DFT results

[optB88-vdW//rev-vdW-DF2] BH₂N(C(CH₃)(NCH₃))(CH₃)* → Me-amd* + BH₂* on the Ru(101̄5) surface, Me-amd: N,N'-dimethylacetamidinate (remark: the same calculation in rev-vdW-DF2 missed its lab check): energy barrier for the surface reaction from the adsorbed initial state = 0.77 eV, transition-state level on the energy profile, with the gas-phase reactant as zero = -2.66 eV
[rev-vdW-DF2] CH₂CH(a) → C₂H₂(a) + H(a) on the Mo(110) facet (remark: this method missed its lab check; the saddle is mainly another motion than the bond's breaking): energy barrier for the surface reaction from the adsorbed initial state = 0.05 eV